Computed values

formula  case  theory  remark  binding energy (positive if bound) relative to interstitial H 4.7 Å into the monoclinic HfO2 (Fermi level at the VBM of monoclinic HfO2) [eV]  binding energy (positive if bound) relative to interstitial H 4.7 Å into the monoclinic HfO2 (Fermi level at mid-gap of monoclinic HfO2) [eV]
V_O–H pair near the monoclinic HfO2(001)/amorphous SiO2 heterointerface  located in the monoclinic-phase HfO2, 0.7 Å off interface #1  r2SCAN  one site in one model; the defect moves or rebonds away from this site; the passivant doesn't stay bonded at the defect; includes a wider rearrangement of the stack; its depth differs with its charge; not checked against measurements  0.46  0.46